Crystal & System & Method & Remark & q(E$_{F}$ = E$_{VBM}$), a-InGaZnO$_{4}$ [e] & Equilibrium charge state at E$_{F}$ = E$_{C}$ in a-InGaZnO$_{4}$ [e] \\
\hline
near-interface Mg_Ga with added H in a-SiO$_{2}$/a-InGaZnO$_{4}$ (model 2) & 3.9 Å into the amorphous InGaZnO4 from interface 1 & HSE06 & one site in one model; shallow levels aren't counted & 2 & 0.00 \\